{"formula": "KN2O2ScZr2", "sg": "R3m", "xc": "r²SCAN", "formation enthalpy [eV/atom]": -2.4}
{"formula": "Be3Cu29Ge4", "sg": "C2/m", "xc": "r²SCAN", "formation enthalpy [eV/atom]": 0.0}
{"formula": "gamma2-AuZn3", "xc": "r²SCAN", "formation enthalpy [eV/atom]": -0.2, "observed": "formation enthalpy = -93.8 kJ/mol (298 K)"}
{"formula": "LaAuSn", "sg": "F-43m", "xc": "r²SCAN", "formation enthalpy [eV/atom]": -1.0}
{"formula": "AsGa3S3", "sg": "Cc", "xc": "r2SCAN+rVV10", "formation enthalpy [eV/atom]": -0.7}
{"formula": "MoS8", "sg": "P-1", "xc": "r2SCAN+D4", "formation enthalpy [eV/atom]": -0.3}
{"formula": "NaScSiO4", "sg": "Pnma", "xc": "HSE", "formation enthalpy [eV/atom]": -3.0}
{"formula": "MnNiSi", "sg": "P-62m", "xc": "r²SCAN", "formation enthalpy [eV/atom]": -0.5}
{"formula": "PbZrO3", "sg": "P21/c", "xc": "r²SCAN", "formation enthalpy [eV/atom]": -2.7}
{"formula": "AsHf12Li24N23", "sg": "R3", "xc": "r²SCAN", "formation enthalpy [eV/atom]": -1.3}
{"formula": "NbSe2I2", "sg": "C2/m", "xc": "r2SCAN+rVV10", "formation enthalpy [eV/atom]": -0.7}
{"formula": "C4Hf6Sn3", "sg": "P-6m2", "xc": "GGA-PBEsol", "formation enthalpy [eV/atom]": -0.8}
{"formula": "Mg31O40PbZn8", "sg": "I4/m", "xc": "r²SCAN", "formation enthalpy [eV/atom]": -2.6}
{"formula": "O4ThZr", "sg": "Fd-3m", "xc": "r²SCAN", "formation enthalpy [eV/atom]": -3.9}
{"formula": "GeO5Sr3", "sg": "R3m", "xc": "r2SCAN+rVV10", "formation enthalpy [eV/atom]": -2.8}
{"formula": "Li2Ni6O7", "sg": "Fm-3m", "xc": "r²SCAN", "formation enthalpy [eV/atom]": -1.2}